Calculated properties

SrAl4 in I4/mmm, tetragonal | DFT (r2SCAN) | interband ε2 (0.5 eV) 23 | interband ε2 (0.75 eV) 19 | interband ε2 (1 eV) 20 | interband ε2 (1.25 eV) 20 | interband ε2 (1.5 eV) 23 | interband ε2 (2 eV) 32
LaAu2Zn4 in P42/mnm, tetragonal | DFT (r2SCAN) | interband ε2 (0.5 eV) 104 | interband ε2 (0.75 eV) 69 | interband ε2 (1 eV) 40 | interband ε2 (1.25 eV) 30 | interband ε2 (1.5 eV) 32 | interband ε2 (2 eV) 22
PdCu5Zn4 in C2/m, monoclinic | DFT (r2SCAN) | interband ε2 (3 eV) 8.9 | interband ε2 (5 eV) 6.0
HfNb2Ir in F-43m | DFT (r2SCAN) | interband ε2 (0.5 eV) 72 | interband ε2 (0.75 eV) 67 | interband ε2 (1 eV) 57 | interband ε2 (1.25 eV) 65 | interband ε2 (1.5 eV) 41 | interband ε2 (2 eV) 27
CoGaSn in F-43m, cubic | DFT (r2SCAN) | interband ε2 (3 eV) 18 | interband ε2 (5 eV) 12
EuIn2P2 in P63/mmc, hexagonal | r2SCAN+rVV10 | interband ε2 (3 eV) 13 | interband ε2 (5 eV) 11
LaPt2Ga5 in Immm, orthorhombic | DFT (r2SCAN) | interband ε2 (0.5 eV) 33 | interband ε2 (0.75 eV) 35 | interband ε2 (1 eV) 32 | interband ε2 (1.25 eV) 29 | interband ε2 (1.5 eV) 27 | interband ε2 (2 eV) 23
Nb3Mo4Cr in P4/mmm, tetragonal | DFT (r2SCAN) | interband ε2 (0.5 eV) 65 | interband ε2 (0.75 eV) 40 | interband ε2 (1 eV) 37 | interband ε2 (1.25 eV) 37 | interband ε2 (1.5 eV) 37 | interband ε2 (2 eV) 29
In12Ga3Sn in Pmmm | DFT (r2SCAN) | interband ε2 (0.5 eV) 112 | interband ε2 (0.75 eV) 67 | interband ε2 (1 eV) 50 | interband ε2 (1.25 eV) 41 | interband ε2 (1.5 eV) 34 | interband ε2 (2 eV) 17
YNiAl6 in P4/mmm | DFT (r2SCAN) | interband ε2 (0.5 eV) 39 | interband ε2 (0.75 eV) 43 | interband ε2 (1 eV) 39 | interband ε2 (1.25 eV) 30 | interband ε2 (1.5 eV) 29 | interband ε2 (2 eV) 26
MgHf in P-3m1, trigonal | DFT (r2SCAN) | interband ε2 (3 eV) 15 | interband ε2 (5 eV) 5.3
Nb2NiB2 in Cmmm, orthorhombic | DFT (r2SCAN) | interband ε2 (3 eV) 18 | interband ε2 (5 eV) 11
Na9Sn4 in P63/mmc, hexagonal | DFT (r2SCAN) | interband ε2 (0.5 eV) 11 | interband ε2 (0.75 eV) 14 | interband ε2 (1 eV) 9.8 | interband ε2 (1.25 eV) 11 | interband ε2 (1.5 eV) 9.8 | interband ε2 (2 eV) 12
Co2MnGe in P4/mmm, tetragonal | DFT (r2SCAN) | interband ε2 (3 eV) 21 | interband ε2 (5 eV) 10
Ag4InGa3 in Imm2 | DFT (r2SCAN) | interband ε2 (0.5 eV) 126 | interband ε2 (0.75 eV) 69 | interband ε2 (1 eV) 50 | interband ε2 (1.25 eV) 40 | interband ε2 (1.5 eV) 31 | interband ε2 (2 eV) 21
YPd3Zn2 in P63/mmc, hexagonal | DFT (r2SCAN) | interband ε2 (0.5 eV) 62 | interband ε2 (0.75 eV) 69 | interband ε2 (1 eV) 42 | interband ε2 (1.25 eV) 21 | interband ε2 (1.5 eV) 14 | interband ε2 (2 eV) 8.1
Y6IrS5 in C2/m, monoclinic | DFT (r2SCAN) | interband ε2 (3 eV) 5.3 | interband ε2 (5 eV) 6.5
Sr2NiCuGa2 in Ibam, orthorhombic | DFT (r2SCAN) | interband ε2 (3 eV) 6.3 | interband ε2 (5 eV) 3.5
NbRhP2 in Pnma | DFT (r2SCAN) | interband ε2 (0.5 eV) 58 | interband ε2 (0.75 eV) 40 | interband ε2 (1 eV) 34 | interband ε2 (1.25 eV) 23 | interband ε2 (1.5 eV) 17 | interband ε2 (2 eV) 15
NiPt in R-3m | DFT (r2SCAN) | interband ε2 (3 eV) 10 | interband ε2 (5 eV) 5.0
La3Au4Ge4 in Immm, orthorhombic | DFT (r2SCAN) | interband ε2 (3 eV) 13 | interband ε2 (5 eV) 8.9
Zr2VPtN in P4/mmm, tetragonal | DFT (r2SCAN) | interband ε2 (3 eV) 14 | interband ε2 (5 eV) 10
Ba3Cu4Al4 in I-43m | DFT (r2SCAN) | interband ε2 (0.5 eV) 47 | interband ε2 (0.75 eV) 51 | interband ε2 (1 eV) 39 | interband ε2 (1.25 eV) 35 | interband ε2 (1.5 eV) 21 | interband ε2 (2 eV) 16
La3In2Ga4 in C2/m, monoclinic | DFT (r2SCAN) | interband ε2 (0.5 eV) 23 | interband ε2 (0.75 eV) 13 | interband ε2 (1 eV) 16 | interband ε2 (1.25 eV) 27 | interband ε2 (1.5 eV) 25 | interband ε2 (2 eV) 16